Simulation summary

Within r2SCAN, Ni3Sn4 [C2/m] is found to have a K_0 of 113 GPa.

Within r2SCAN, HfCr4C5 [P63/mmc] is found to have a K_0 of 316 GPa.

CoPd5Si2 [P-1] was studied in r2SCAN, where its K_0 equals 165 GPa.

Within r2SCAN, LuFe4As2 [P42/mnm] is found to have a K_0 of 129 GPa.

Co5Ga8 [P4/mmm] was studied in r2SCAN, where its K_0 equals 129 GPa.

Within r2SCAN+U, Ca3MnAsF5 [R-3m] is found to have a K_0 of 71 GPa.

Th3Zr2Sb2S [P4/mmm] was studied in r2SCAN, where its K_0 equals 99 GPa.

Within r2SCAN+rVV10, HoOF [R-3m] is found to have a K_0 of 163 GPa.